Calculated properties

Calculations on Nb4VCr (Amm2, No. 38) with DFT (r2SCAN) yield an electronic density of states near the Fermi level (within about 0.4 eV) of 1.295 states/eV per atom, a highest Γ-point phonon frequency of the simulation cell of 251.6 1/cm and an E_mix (ref. V5Cr and Nb5Cr, both Cmmm) of 26.49 meV atom⁻¹.
Calculations on InGaAs2 (Cm) with MS2 (remark: doubtful: it includes the strain energy of another functional's geometry) yield a ΔE_f of -0.27 eV per atom.
With DFT-PBEsol, we obtain for Ti4ZnC2Sb (P-6m2) (on the lattice of Ti4AuC2Sb) a ρ_ph(300 K) in the ab plane of 23.66 μΩ cm, a phonon resistivity ρ_ph parallel to c at T = 300 K of 153.9 μΩ cm, an electron-phonon coupling strength λ of 0.431 and an electron MFP at 300 K of 5.075 nm.
With DFT (r2SCAN), we obtain for Lu5InWO12 (P1, No. 1) (remark: doubtful) a directional harmonic mean hole mass ⟨1/m_h*⟩⁻¹ of 2.184 m_0.
With hybrid DFT (HSE06), we obtain for Ni2CuZn4 (I4/mmm, No. 139) an atomic volume of 13.6 Å³/atom.
Calculations on Al4PAs2Sb (I-42m, No. 121) with DFT-PBEsol yield a S-wave velocity of the polycrystalline material of 3.233 km s⁻¹ and an elastic Debye temperature θ_D of 373.1 K.
Calculations on Pb3CdTe4 (Pmmm) (+2% biaxial strain in the (001) plane) with hybrid DFT (HSE06) yield an atomic volume of 33.8 Å³/atom.
With r2SCAN+SOC, we obtain for GaB3Sb4 (Pmm2, No. 25) an atomic volume of 20.4 Å³/atom.